With HSE06-D3(BJ)//r2SCAN+rVV10, we obtain for the reaction O-Zr(NEtMe)3* + N2H4 → O-Zr(NEtMe)2(NHNH2)* + HNEtMe (co-reactant's ligand exchange; following O-H* + Zr(NEtMe)4 → O-Zr(NEtMe)3* + HNEtMe; the grafted Zr is bonded to one O and one OH of the surface) on (101) face of α-cristobalite (SiO2) bearing 4.9 single silanols (≡Si–OH) per square nanometre (1.63 nm² cell) (remark: not checked against measurements; includes a rearrangement after desorption; other bonds change too) a ΔE for desorption of the volatile product of -0.12 eV.